First-principles data

r2SCAN gives Rh2SrB2N [I4/mmm, No. 139] a density of states within about 0.2 eV of the Fermi level of 0.230 states/eV per atom, a Drude plasma energy (mean over directions) of 4.701 eV, a Drude plasma energy (in the basal plane) of 5.533 eV, a Drude plasma energy (along c) of 2.251 eV, a resistivity times mean free path, ρλ (mean over directions) of 16.27 10⁻¹⁶ Ω m² and a resistivity times mean free path, ρλ (in the basal plane) of 11.69 10⁻¹⁶ Ω m².
HSE06+D3(BJ) predicts that SnHfSe3Te [P3m1, No. 156] has a density of states within about 0.2 eV of the Fermi level of 0.068 states/eV per atom.
optB86b-vdW predicts that ZnCuAuHf [F-43m, No. 216] has a density of states within about 0.2 eV of the Fermi level of 0.367 states/eV per atom and a mean Fermi velocity of 5.905 10⁵ m/s.
rVV10 predicts that FeZnSe2 [P-4m2, No. 115] (remark: not the ground state) has a density of states within about 0.2 eV of the Fermi level of 0.735 states/eV per atom, a mean Fermi velocity of 1.689 10⁵ m/s, a spin polarisation near the Fermi level of -80.60 %, a shear modulus (Hill average) of 13.93 GPa, a Young's modulus (Hill average) of 35.46 GPa and an elastic constant C11 of 67.52 GPa.
PBEsol gives NbVAl6 [P4/mmm] a density of states within about 0.2 eV of the Fermi level of 0.202 states/eV per atom, a shear modulus (Hill average) of 107.3 GPa, a Young's modulus (Hill average) of 252.6 GPa, an elastic constant C11 of 247.6 GPa, an elastic constant C12 of 100.2 GPa and an elastic constant C13 of 49.88 GPa.
LDA gives MgZr4Ag [P4/mmm] a density of states within about 0.2 eV of the Fermi level of 0.906 states/eV per atom.
r2SCAN gives FeS [P4/nmm, No. 129] (uniaxially strained by +1% along [100]) a density of states within about 0.2 eV of the Fermi level of 0.447 states/eV per atom and a mean Fermi velocity of 3.563 10⁵ m/s.
LDA predicts that WNbSbP [Imm2, No. 44] (using the NbWAsP cell parameters) has a density of states within about 0.2 eV of the Fermi level of 0.367 states/eV per atom and a mean Fermi velocity of 5.179 10⁵ m/s.
LDA+SOC gives SnNi3 [P63/mmc, No. 194] ((0001) in-plane biaxial strain of +1.6%, no out-of-plane cell relaxation) a density of states within about 0.2 eV of the Fermi level of 0.634 states/eV per atom.
LDA (VWN) gives MoN [P63/mmc, No. 194] (uniaxially strained by +0.5% along [0001]) a density of states within about 0.2 eV of the Fermi level of 0.389 states/eV per atom.
r2SCAN+SOC gives Ru3LaB2 [P6/mmm, No. 191] a density of states within about 0.2 eV of the Fermi level of 0.647 states/eV per atom.
mBEEF predicts that RaRbF6 [Pm-3, No. 200] (uniaxially strained by +1% along [001]) has a density of states within about 0.2 eV of the Fermi level of 1.400 states/eV per atom.